Computed values

optB88-vdW gives LaCu2Hg2 (Fmmm) a D(E) averaged from about 0.4 eV below to about 0.4 eV above E<sub>F</sub> of 0.598 states/eV per atom.

PET-MAD-S 1.6 (machine-learned potential) predicts that Mo6RhAl (Pm-3) has a heat of formation of -0.18 eV/atom.